Simulation summary

## surface reaction CH₃NCH₂_ads → CH₃NCH_ads + H_ads on tetragonal MoSi₂(110) terminated by both Mo and Si atoms
r²SCAN+rVV10//rev-vdW-DF2 results
remark: the same calculation in rev-vdW-DF2 missed its lab check
forward barrier E_a,fwd, referenced to the adsorbed reactant: 0.68 eV
transition-state level on the energy profile, with the gas-phase reactant as zero: -1.68 eV

## gaseous InMe(OMe)2, name: dimethoxo(methyl)indium
ωB97M-V//ωB97X-D3(BJ) results
remark: not checked against measurements
vertical ionisation energy (VIE): 9.39 eV
AIE: 8.48 eV
AEA: 0.95 eV
vertical detachment energy of the anion: 1.91 eV

## an isolated pair of neutral Se and Ru atoms, lowest electronic state found, relative to the separate atoms
scalar-relativistic r²SCAN results
remark: not checked against measurements
interaction energy at a separation of 0.7 Å: 697.9 eV
interaction energy at a separation of 0.8 Å: 430.4 eV
interaction energy at a separation of 0.9 Å: 271.2 eV
interaction energy at a separation of 1 Å: 170.6 eV
interaction energy at a separation of 1.1 Å: 106.3 eV
interaction energy at a separation of 1.2 Å: 65.48 eV

## low quartz (SiO₂), Mg–H complex (Mg_Si–Hᵢ), net spin 1 μB at charge 0 and 0 μB at charge -1
r²SCAN results
remark: this method missed its lab check
(0/−) level relative to the valence band maximum: 1.29 eV
(0/−) level's depth below the conduction band minimum: 5.31 eV

## RuSi (Pm-3m), S migration by the interstitial mechanism, under 1 bar each of H2S and H2, as if the solution stayed dilute and no compound formed
PBEsol + harmonic transition-state theory on rescaled r²SCAN geometries and vibrations results
remark: not checked against measurements; the small cell strains the interstitial, raising its energy; the small cell strains the saddle, raising its energy
log10 permeability in atoms/(m·s) at 100 °C: -81.4
log10 permeability in atoms/(m·s) at 400 °C: -36.3
log10 permeability in atoms/(m·s) at 800 °C: -15.3

## gaseous BBr3(NCMe), name: (acetonitrile)tribromoboron
ωB97M-V//ωB97X-D3(BJ) results
excess-electron orbital RMS radius (optimised anion): 1.7 Å

## gas-phase reaction [Zr(NMe2)4]2 → 2 Zr(NMe2)4
PBE0-D3(BJ) results
remark: not checked against measurements
enthalpy of dissociation at 298 K: 73.4 kJ/mol
reaction entropy at a temperature of 298 K and a pressure of 1 bar: 282 J/(mol K)

## a-Ta₂O₅ (4.7 OH/nm²), reaction O-H* + HfCp2Me2 → O-Hf(C5H5)Me2* + CpH (HfCp2Me2 = bis(cyclopentadienyl)dimethylhafnium), 1.27 nm² cell
ωB97M-V//r²SCAN+rVV10 results
remark: r2SCAN+rVV10 missed its lab check on barriers; one patch of a glass that a learned potential made; the slab has a lower form
E_a from the adsorbed state: 1.59 eV
transition-state energy relative to the separated reactants: 0.12 eV

## N2H4 adsorbed on Mo(110) precovered with 8.0 O per nm², 1.12 nm² cell
rev-vdW-DF2 results
net QTAIM charge on the adsorbate: 0.20 e
change in work function due to adsorption: -1.31 eV
highest unscaled harmonic adsorbate frequency ω_max: 3366 cm-1

## sapphire (Al₂O₃), Mg–H complex (Mg_Al–Hᵢ), charge +1, spin 1/2, about C1 symmetry, nucleus: Al with 6 O at 1.85 to 1.95 Å, 1.92 Å from the atom with the most spin
r²SCAN on HSE06 geometries results
remark: this charge is never the stable one; the isotropic part lacks core polarization
a_iso(²⁷Al): -16.1 MHz
²⁷Al dipolar hyperfine coupling b (A_∥ = a_iso + 2b): 0.83 MHz

## gas-phase reaction Si(CH3)3(N(C(CH3)(NCH3))(CH3)) → HMe-amd + Si(CH2)(CH3)2, HMe-amd: N,N'-dimethylacetamidine
ωB97M(2)//PBE0-D3(BJ) results
remark: the same calculation in ωB97M-V missed its lab check on main-group barriers
enthalpy barrier at 298 K for one step: 268.9 kJ/mol

## the aqueous conversion of [Mn(C2H6O7P2)(H2O)4] (octahedral, sextet, ligand bound by 2 phosphoryl O, protonated at alcohol O and phosphoryl O ×2) to [Mn(C2H6O7P2)(H2O)5] (octahedral, sextet, ligand bound by 1 phosphoryl O, protonated at alcohol O and phosphoryl O ×2), balanced by liquid water; ligand, in any protonation state: 1-hydroxyethane-1,1-diphosphonate
ωB97M-V/SMD//B3LYP-D4 with no outer waters results
remark: not checked against measurements
standard Gibbs free energy change at 25 °C: 22.3 kJ/mol

## Si, Sn–vacancy pair (Sn_Si–v_Si), net spin 2 μB at charge 0 and 1 μB at charge -1
DD-r²SCAN results
remark: it has rearranged away from the named sites; the spin is unsure
mass-weighted atomic displacement between the relaxed 0 and -1 charge states: 0.78 amu^½ Å
ΔR_max between charge states 0 and -1: 0.05 Å

## AlHI₂(ads) → AlHI(ads) + I(ads) on Al-terminated θ-phase CuAl₂(001)
rev-vdW-DF2 results
d_TS(Al-I), breaking bond: 3.39 Å
imaginary frequency of the transition state (magnitude, rigid slab): 28 cm-1
Q_ads^TS (Bader, net): -1.32 e
ZPE correction to the forward barrier: -0.01 eV

## Br-atom loss on electron ionization of gaseous SnF₂Br₂ (products: SnF₂Br⁺ + Br + 2 e⁻)
PBE0-D3(BJ)//ωB97X-D3(BJ) results
remark: not checked against measurements
E_th (thermochemical, 0 K): 12.29 eV

## thermal ALD of PtSi on Si-terminated PtSi(011) (axes b < a < c) from Pt(MeCp)(CH3)3, then SiH4, then H2, doses: 10 Pa for 2 s then 100 Pa for 10 s then 100 Pa for 10 s, with 5 s purges
a mean-field microkinetic model on rev-vdW-DF2 (worse than guessing on published processes) results
remark: this model missed its lab check; growth from the precursor alone may be false; the model has no sink for the precursor's carbon, so any that stays limits growth; saturation is unsure, as dense layers rebuild the surface; self-limited growth, with solid SiC favoured
net Pt atom uptake per ALD cycle at 400 °C: 0.38 atoms/nm²
net Si atom uptake per ALD cycle at 400 °C: 0.38 atoms/nm²

## amorphous Si3N4 with 4.3 NH2 and 4.3 NH per nm², reaction N-H* + Mo(MeCp)(CO)2(NO) → N-Mo(CO)2(NO)* + MeCpH (Mo(MeCp)(CO)2(NO) = dicarbonyl(methylcyclopentadienyl)(nitrosyl)molybdenum) at a full inhibitor layer of acetylacetone (enol) (bound by Hacac + NH2* → C5H7O2* + NH3; 3.4 per nm²), 1.16 nm² cell, gas at 10 Pa
transition-state theory on optB88-vdW//r²SCAN+rVV10 results
remark: not checked against measurements; from a constrained structure, not a true saddle; its edge-sharing tetrahedra may be unusually reactive; one patch of a glass that a learned potential made; the slab has a lower form; with estimated vibrations
log10 of the first-order rate constant for reaction of the adsorbed species, in s⁻¹, at 250 °C: -43.1

## AlN(0001) with 0.75 ML NH₂ + 0.25 ML NH₃ on the surface Al atoms, reaction N-H* + Ru(C6H6)(chd) → N-Ru(chd)(C6H6·H)* (Ru(C6H6)(chd) = (benzene)(1,3-cyclohexadiene)ruthenium), 1.00 nm² cell
HSE06-D3(BJ)//r²SCAN+rVV10 results
remark: r2SCAN+rVV10 missed its lab check on barriers; a higher saddle may lie on the way; a lower path may exist; the polar slab has an unscreened field
E_a from the adsorbed state: 3.57 eV
transition-state energy relative to the separated reactants: 2.90 eV

## clean anatase TiO₂(101) with adsorbed PCl₃, coverage 0.86 per nm², intact
ωB97M-V//r²SCAN+rVV10 results
remark: not checked against measurements; at best metastable, as a reacted form is lower in r2SCAN+rVV10
adsorbate binding energy E_b (more negative = stronger binding): -0.77 eV

## aqueous conversion of [In(C6H5O7)(OH)(H2O)2]⁻ (distorted octahedral, singlet, ligand bound by 1 alcohol OH and 2 carboxyl O, protonated at coordinated alcohol O) to [In(C6H5O7)(OH)(H2O)]⁻ (trigonal bipyramidal, singlet, ligand bound by 1 alcohol O and 2 carboxyl O, protonated at carboxyl O), balanced by liquid water; ligand, in any protonation state: citrate
LC-ωPBE-D3(BJ)/SMD//B3LYP-D4 with no outer waters results
remark: not checked against measurements
standard Gibbs free energy change at 25 °C: 10.9 kJ/mol

## dissociation of adsorbed CHNH₂ into adsorbed CNH₂ and H on Cu(111)
RPBE//rev-vdW-DF2 results
remark: not checked against measurements
energy of reaction with all species adsorbed separately: 0.20 eV

## K (Im-3m), r2SCAN structure
LAK + Boltzmann transport with a constant mean free path results
remark: not checked against measurements
three-axis average of the transverse orbital MR at a field-mean free path product of 100 T nm: 0.00 %
three-axis average of the transverse orbital MR at a field-mean free path product of 1000 T nm: 0.001 %
relative resistivity change from orbital motion in a longitudinal magnetic field, averaged over three axes at Bℓ = 100 T nm: 0.00 %
relative resistivity change from orbital motion in a longitudinal magnetic field, averaged over three axes at Bℓ = 1000 T nm: 0.00 %

## hydroxylated monoclinic HfO₂(-111) surface (2.3 terminal OH/nm², 2.3 bridging OH/nm²), O atom (bonded to C, and to Hf of the surface; one of 2 alike) of intact adsorbed tricarbonyl(2,3-dimethylbutadiene)ruthenium, coverage 0.76 per nm²
r²SCAN ΔSCF on r²SCAN+rVV10 geometries results
remark: its lab check passed, but had no case like this
O 1s BE (vs. E_vac of the adsorbate-free surface, one-point calibration to experiment): 539.19 eV
O 1s relative binding energy (substrate line set to zero): 3.99 eV
O 1s CLS in the initial-state approximation, relative to the substrate peak: 3.31 eV
final-state (screening) contribution to the O 1s binding energy shift from the substrate line: 0.68 eV

## Ru (P6₃/mmc), [-12-10] step (for a miscut toward (0001)) on the (10-11) surface, unreconstructed, terrace ending in a close pair of planes, one layer high, from the vicinal (20-23) surface with terraces 10.8 Å wide, lowest-energy edge termination in PBEsol, whose least coordinated atom is Ru with 7 neighbours
GGA-PBEsol results
decrease in step formation energy per step period upon structural relaxation: 90 meV
additional missing neighbours per period along the step compared with the terraces (within 3.15 Å): 1.38
periodicity L along the step direction: 2.69 Å
step height: 2.04 Å

## the reaction (CH3)2NNH2* → N(CH3)2* + NH2* on Hf/N-terminated HfN(100)
optB88-vdW//rev-vdW-DF2 results
remark: not checked against measurements; the program warned about an electronic state
energy of reaction with all species adsorbed separately: -2.67 eV

## La₅Ni₂Al₃ (Cmcm), r2SCAN structure, axes b < c < a
PBEsol + Boltzmann transport with a constant mean free path results
remark: not checked against measurements
three-axis average of the transverse orbital MR at a field-mean free path product of 100 T nm: 4.9 %
three-axis average of the transverse orbital MR at a field-mean free path product of 1000 T nm: 86 %
relative resistivity change from orbital motion in a longitudinal magnetic field, averaged over three axes at Bℓ = 100 T nm: 2.4 %
relative resistivity change from orbital motion in a longitudinal magnetic field, averaged over three axes at Bℓ = 1000 T nm: 34 %

## gas-phase reaction GeMe3(NiPr2) → GeMe3(NHiPr) + propene
transition-state theory on r²SCAN-D4//PBE0-D3(BJ) results
remark: not checked against measurements
common logarithm of the unimolecular rate coefficient in the high-pressure limit (s⁻¹), 200 °C: -15.1
common logarithm of the unimolecular rate coefficient in the high-pressure limit (s⁻¹), 300 °C: -10.1
common logarithm of the unimolecular rate coefficient in the high-pressure limit (s⁻¹), 400 °C: -6.6

## the reaction AlH3(N(CH3)3)* → AlH3* + N(CH3)3* on Al-terminated Al3Ti(110)
RPBE//rev-vdW-DF2 results
remark: this method puts whole depositions too far uphill
energy of reaction with all species adsorbed separately: -0.12 eV

## clean Pt(111), ordered monolayer of the thiol C4H10S (R-SH → RS* + ½ H2, R = butyl), 3.75 molecules per nm², 1 per cell
BEEF-vdW on rev-vdW-DF2 geometries results
remark: not checked against measurements
energy of reaction per attached molecule starting from the unfunctionalised substrate and the gas (negative if downhill): -1.31 eV
bare-substrate work function: 5.91 eV

## a-InGaZnO (In:Ga:Zn = 3:2:1), In atom (neighbours O at 2.05, 2.07, 2.11, 2.18, 2.58 and 2.58 Å; nearest metal In at 3.32 Å; 3.31 Å from the defect) at interstitial H (charge 0; as H on metal; nearest metals Zn at 1.7 Å, Zn at 2.3 Å, Ga at 2.9 Å, Ga at 3.2 Å and Ga at 3.3 Å)
r²SCAN results
remark: a learned potential made the glass; the structure isn't a minimum in HSE06; this form is never the stable one in HSE06
s-projected atomic spin population (PAW sphere): -0.001 electrons
l = 1 projected spin population in the atom's PAW augmentation sphere: -0.001 electrons
d contribution to the atomic spin moment inside the PAW sphere: 0.000 electrons

## the aqueous equilibrium [Ru(H2O)6]³⁺ + C4H5NO4²⁻ ⇌ [Ru(C4H5NO4)(H2O)3]⁺ + 3 H2O, ligand, in any protonation state: L-aspartate
ωB97M-V/SMD//B3LYP-D4 with no outer waters results
remark: this method missed its lab check; the method's mean absolute error on like measurements is 8.1 log units
lg K for complex formation at 25 °C: 42.6
standard Gibbs free energy of reaction at 25 °C: -243.3 kJ/mol

## monoclinic Ga₂O₃, missing Ga atom (v_Ga), charge 0, spin 1/2, on the Ga site with 4 O at a mean 1.84 Å, about C1 symmetry, nucleus: Ga with 6 O at 1.92 to 2.20 Å, 2.2 Å from the atom with the most spin
r²SCAN on HSE06 geometries results
remark: this charge is never the stable one; the sign means little, as η is near 1
e²qQ/h for ⁶⁹Ga: -18.9 MHz